Q: What does r2SCAN give for magnesium substituting for silicon in quartz (SiO₂) in P3₂21 (remark: the host may rearrange around Mg_Si(+1); a lower state of Mg_Si(+1) may be missing; the host may rearrange around Mg_Si(0))?
A: The (0/+1) donor level above the valence band is 0.16 eV.

Q: What does r²SCAN+rVV10 with HSE06 band edges give for an antimony vacancy in CsK₂Sb in Fm3̄m?
A: The (+1/+2) double donor level above the valence band is 0.55 eV, the (+1/+2) double donor level below the conduction band is 1.22 eV, the (0/+1) donor level above the valence band is 1.76 eV and the donor ionization energy (0/+1) is 0.01 eV.

Q: What does HSE06 give for chlorine substituting for oxygen in ZnSc₂O₄ in Fd3̄m?
A: The (0/+1) donor level above the valence band is 4.85 eV and the donor ionization energy (0/+1) is 0.03 eV.

Task: estimate the r²SCAN+rVV10 with HSE06 band edges result for N on Te's site in GeSb2Te4 in R3m (site 3a at 0 0 0.44).
Answer: acceptor ionization energy (-1/0) 0.00 eV and (-1/0) acceptor level below the conduction band 0.40 eV

Q: What does HSE06 give for a copper vacancy in lapieite (CuNiSbS₃)?
A: The acceptor ionization energy (-1/0) is 0.02 eV and the (-1/0) acceptor level below the conduction band is 1.40 eV.

Task: estimate the HSE06 result for titanium substituting for hafnium in HfO₂ in Pca2₁.
Answer: (0/+1) donor level above the valence band 0.50 eV, donor ionization energy (0/+1) 5.59 eV, acceptor ionization energy (-1/0) 3.72 eV, (-1/0) acceptor level below the conduction band 2.36 eV, (-2/-1) double acceptor level above the valence band 5.21 eV and (-2/-1) double acceptor level below the conduction band 0.87 eV

Q: What does DD-RSH-CAM give for nitrogen substituting for carbon in B₄C in Cm (site at 0.57 0 0.92, multiplicity 2, Wyckoff letter a)?
A: The (-1/+1) transition level above the valence band is 2.82 eV and the (-1/+1) transition level below the conduction band is 1.21 eV.

Q: What does r²SCAN with HSE06 band edges give for a native oxygen interstitial in K₃NaTh₂O₆ in C2/c (remark: further charges may be stable)?
A: The (-2/0) transition level above the valence band is 3.11 eV and the (-2/0) transition level below the conduction band is 2.15 eV.

Q: What does HSE06 give for a native zirconium interstitial in Y₄Zr₃O₁₂ in P1̄?
A: The (+3/+4) transition level above the valence band is 3.69 eV, the (+3/+4) transition level below the conduction band is 2.13 eV, the (+2/+3) triple donor level above the valence band is 3.78 eV, the (+2/+3) triple donor level below the conduction band is 2.05 eV, the (+1/+2) double donor level above the valence band is 4.48 eV and the (+1/+2) double donor level below the conduction band is 1.35 eV.

Q: What does HSE06 give for an interstitial hydrogen atom in MgSiAsP in Cc?
A: The (-1/+1) transition level above the valence band is 1.32 eV and the (-1/+1) transition level below the conduction band is 0.54 eV.

Q: What does r²SCAN with HSE06 band edges give for W on V's site in Ba3(VO)2(PO4)4 in P-1 (remark: further charges may be stable)?
A: The (0/+1) donor level above the valence band is 2.19 eV and the donor ionization energy (0/+1) is 1.02 eV.

Task: estimate the HSE06 result for a lattice vacancy in Ge (remark: at or just beyond a band edge in HSE06).
Answer: (0/+1) donor level above the valence band -0.02 eV and donor ionization energy (0/+1) 0.77 eV